Computed values

Mo4RuCo (space group R-3m), at 6 GPa
functional: GGA-PBE
density of states within about 0.2 eV of the Fermi level: 1.274 states/eV per atom

Mg3Cu2O4Cl2 (space group I4/mmm), at 6 GPa
functional: r²SCAN
lattice constant a: 3.718 Å
lattice constant c: 18.63 Å
density: 4.320 g/cm³
mean distance to the nearest neighbour: 2.115 Å
shortest distance from Mg to its first shell of neighbours: 2.288 Å
longest distance from Mg to its first shell of neighbours: 2.339 Å

SrCaTi2O6 (space group I-42m)
functional: r2SCAN+D3(BJ)
remark: doubtful
hole mass (harmonic mean over directions): 1.833 m_e

Pb3In2S6 (space group P3m1)
functional: DFT-LDA
volume: 27.3 Å³/atom

Cd3Hg2Te5 (space group R3m), -1% biaxial strain in the (100) plane
functional: Stillinger-Weber (force field)
energy relative to the unstrained cell: 1.584 meV/atom
mean in-plane stress, positive in tension: -0.758 GPa

HfNbO4 (space group R-3m)
functional: GGA-PBEsol
volume: 10.3 Å³/atom

sodium bismuth disulfide (space group P4/mmm)
functional: GGA-PBEsol
volume: 22.4 Å³/atom

LaSb5O12 (space group R-3m), (0001) plane strained biaxially by -2.4%
functional: GGA-PBEsol
electron effective mass: 1.08 m_e